cubic TlCu₂Sc (space group Fm3̄m) | r²SCAN | formation energy per atom: -0.16 eV/atom
monoclinic Be₂K₂TeS₄ (space group C2/m) | r2SCAN+rVV10 | theoretical Eg: 1.97 eV
tetragonal NiCaSiN (space group P4/nmm) | r²SCAN | phonon-limited resistivity at 300 K along the most conductive direction (r2SCAN): 21.81 micro-ohm cm
tetragonal Zr₂Ba₃Se₃S₄ (space group I4/mmm) | r2SCAN+rVV10 | energy relative to competing phases: 12 meV atom⁻¹